Q: What does r2SCAN meta-GGA give for indium aluminum nitride (In2Al3N5) (space group R-3m, rhombohedral)?
A: The cell parameter a is 3.031 Å, the cell length c is 37.65 Å, the mass density is 6.331 g/cm³ and the nearest-neighbor distance averaged over all atoms is 2.114 Å.

Task: estimate the HSE06 hybrid DFT result for magnesium metavanadate (space group Amm2, orthorhombic).
Answer: cell parameter a 5.124 Å, b 5.423 Å, cell length c 9.612 Å, mass density 2.763 g/cm³ and nearest-neighbor distance averaged over all atoms 1.739 Å

Task: estimate the r2SCAN meta-GGA result for IrAsTe (space group Pca21, orthorhombic).
Answer: cell parameter a 6.204 Å, b 6.215 Å, cell length c 6.205 Å, mass density 10.96 g/cm³ and nearest-neighbor distance averaged over all atoms 2.538 Å
Measurements on IrAsTe (pyrite-type derivative) find a density of 11.19 g/cm³ (298 K, X-ray density).

Task: estimate the r2SCAN meta-GGA result for NbW3CN3 (space group Amm2, orthorhombic).
Answer: cell parameter a 2.848 Å, b 5.805 Å, cell length c 10.06 Å, mass density 13.94 g/cm³ and nearest-neighbor distance averaged over all atoms 2.185 Å